Calculated properties

glassy InGaZnO4, Zn atom (bonded to 4 O; 2.44 Å from the defect) at interstitial H (charge -1; as a hydroxyl; nearest metals Zn at 2.4 Å, Zn at 2.4 Å, Zn at 2.5 Å, In at 2.7 Å and Ga at 2.8 Å) by LAK on r2SCAN geometries (remark: such values missed their lab check; a learned potential made the glass; metals trap two of the electrons, and in HSE06 such forms are almost never as stable as charge +1; includes a lasting rearrangement of the glass) => ⁶⁷Zn quadrupolar coupling constant C_Q 18.7 MHz